DFT results

tetragonal ScHfSb in P4/nmm, tetragonal, Sn atom occupying a Sb lattice site, 1 in every 8 substituted by GGA-PBEsol → density of states within about 0.4 eV of the Fermi level 0.788 states/eV per atom
rhombohedral Ca<sub>2</sub>RhZn<sub>3</sub> in R-3m, rhombohedral, neutral Rh vacancy, 24-site supercell by GGA-PBEsol → density of states within about 0.4 eV of the Fermi level 0.565 states/eV per atom
tetragonal CaNiN in P4<sub>2</sub>/mmc, tetragonal, C atom occupying a N lattice site, 1 in every 8 substituted by GGA-PBEsol → density of states within about 0.4 eV of the Fermi level 0.452 states/eV per atom
tetragonal MnGe<sub>2</sub> in I4/mcm, tetragonal, Zn atom occupying a Mn lattice site, 1 in every 8 substituted by GGA-PBEsol → density of states within about 0.4 eV of the Fermi level 0.636 states/eV per atom, spin polarisation near the Fermi level 4.16 %, largest spin moment on one atom 1.520 μB
ZrMoS4 in P-3m1, neutral S interstitial, 48-atom cell by rVV10 (remark: doubtful: the cells may differ in a second way, such as a distortion that only some of them made, so their differences needn't come from the stated change) → density of states within about 0.4 eV of the Fermi level 0.298 states/eV per atom
hcp Al in P63/mmc, Zn substituting for Al, 1 in 48 by r²SCAN-L → density of states within about 0.4 eV of the Fermi level 0.422 states/eV per atom
monoclinic Nb<sub>4</sub>Mo<sub>3</sub>Ru<sub>7</sub> in P2/m, monoclinic by HSE → density of states within about 0.4 eV of the Fermi level 0.408 states/eV per atom
hexagonal CaRh<sub>3</sub>GaGe in P-6m2, hexagonal by rMS-RPBEl → density of states within about 0.4 eV of the Fermi level 0.472 states/eV per atom
V4Cr2Mn3 in P-3m1, neutral V vacancy (next to 3 Cr, 7 Mn and 4 V), 36-atom cell by GGA-PBEsol → density of states within about 0.4 eV of the Fermi level 0.748 states/eV per atom
orthorhombic MnFeAl<sub>2</sub> in Cmcm, orthorhombic, neutral Fe vacancy, 32-site supercell by r²SCAN → density of states within about 0.4 eV of the Fermi level 0.583 states/eV per atom, spin polarisation near the Fermi level -34.94 %, net spin moment of the cell 37.3 μB, largest spin moment on one atom 3.288 μB
tetragonal HfCuSn in P4/nmm, tetragonal, Zr atom occupying a Hf lattice site, 1 in every 8 substituted by vdW-DF-C09 → density of states within about 0.4 eV of the Fermi level 0.423 states/eV per atom
tetragonal MgV<sub>2</sub>O<sub>4</sub> in I4<sub>1</sub>/amd, tetragonal, Sn atom occupying a vanadium lattice site, 1 in every 8 substituted by r²SCAN (remark: not the ground state) → density of states within about 0.4 eV of the Fermi level 0.310 states/eV per atom, spin polarisation near the Fermi level 99.94 %, net spin moment of the cell 15 μB, largest spin moment on one atom 1.854 μB
hexagonal Pd<sub>2</sub>Au<sub>3</sub>AgIn<sub>3</sub> in P-62m, hexagonal by vdW-DF-C09 → density of states within about 0.4 eV of the Fermi level 0.356 states/eV per atom
tetragonal LaAu<sub>5</sub>Ga<sub>2</sub>Sn in P4/mmm, tetragonal, neutral Au vacancy (8-fold site), 36-site supercell by HISS → density of states within about 0.4 eV of the Fermi level 0.319 states/eV per atom
orthorhombic MnPd<sub>5</sub>Ni<sub>6</sub> in Pmm2, orthorhombic by r²SCAN → density of states within about 0.4 eV of the Fermi level 1.050 states/eV per atom, spin polarisation near the Fermi level -63.67 %, largest spin moment on one atom 3.687 μB
rhombohedral Sc<sub>8</sub>P<sub>3</sub>S<sub>4</sub>O in R-3m, rhombohedral, B atom occupying a S lattice site (site 1 of 2), 1 in every 8 substituted by r²SCAN+SOC → density of states within about 0.4 eV of the Fermi level 0.352 states/eV per atom
HfTaSnSe6 in P3m1, Nb substituting for Ta, 1 in 4 by r²SCAN+D3(BJ) → density of states within about 0.4 eV of the Fermi level 0.245 states/eV per atom
tetragonal WRu<sub>2</sub>Ni in P4/mmm, tetragonal by r²SCAN → density of states within about 0.4 eV of the Fermi level 0.641 states/eV per atom
cubic Sc<sub>3</sub>GaN in Pm-3m, cubic, neutral N vacancy, 35-site supercell by BEEF-vdW → density of states within about 0.4 eV of the Fermi level 0.586 states/eV per atom
cubic LaScAl<sub>2</sub> in Fm-3m, cubic, neutral La-on-Al antisite, 64-site supercell by HSE → density of states within about 0.4 eV of the Fermi level 0.380 states/eV per atom
trigonal ordered HfSb<sub>0.5</sub>As<sub>0.25</sub>P<sub>0.25</sub> in P-3m1, trigonal, neutral As-on-P antisite, 32-site supercell by HSE → density of states within about 0.4 eV of the Fermi level 0.201 states/eV per atom
A15 Mo<sub>3</sub>Ir by BEEF-vdW → density of states within about 0.4 eV of the Fermi level 1.147 states/eV per atom
orthorhombic Sc<sub>6</sub>Ag<sub>5</sub>Bi in Immm, orthorhombic, neutral Ag vacancy (site 1 of 3), 24-site supercell by HSE → density of states within about 0.4 eV of the Fermi level 0.587 states/eV per atom
orthorhombic Y<sub>3</sub>Ru<sub>2</sub>Al<sub>9</sub> in Immm, orthorhombic by MS1 → density of states within about 0.4 eV of the Fermi level 0.380 states/eV per atom
monoclinic Ta<sub>3</sub>Mo<sub>8</sub> in C2/m, monoclinic, Hf atom occupying a Ta lattice site (site 2 of 2), 1 in every 9 substituted by GGA-PBEsol → density of states within about 0.4 eV of the Fermi level 0.501 states/eV per atom
tetragonal HfTi<sub>4</sub>N<sub>4</sub> in I4/m, tetragonal by HISS → density of states within about 0.4 eV of the Fermi level 0.350 states/eV per atom
cubic Li<sub>3</sub>BaNb<sub>4</sub>O<sub>12</sub> in Im-3, cubic, neutral Li vacancy, 40-site supercell by GGA-PBEsol → density of states within about 0.4 eV of the Fermi level 0.114 states/eV per atom
cubic CaY<sub>6</sub>Se<sub>8</sub> in Fm-3m, cubic, neutral Ca vacancy, 60-site supercell by r²SCAN (remark: doubtful) → density of states within about 0.4 eV of the Fermi level 0.369 states/eV per atom
tetragonal SrRhGe<sub>3</sub> in I4mm, tetragonal, neutral Ge-on-Rh antisite, 25-site supercell by optB86b-vdW → density of states within about 0.4 eV of the Fermi level 0.343 states/eV per atom
ZrInTe in P4/nmm, P substituting for Te, 1 in 8 by SCAN+rVV10 → density of states within about 0.4 eV of the Fermi level 0.489 states/eV per atom
trigonal Y<sub>3</sub>AuZn<sub>2</sub> in P-3m1, trigonal, Ag atom occupying an Au lattice site, 1 in every 6 substituted by HSE → density of states within about 0.4 eV of the Fermi level 0.556 states/eV per atom
HfMoFe4 in F-43m, Sc substituting for Hf, 1 in 4 by HSE → density of states within about 0.4 eV of the Fermi level 0.355 states/eV per atom, spin polarisation near the Fermi level 53.95 %, largest spin moment on one atom 2.956 μB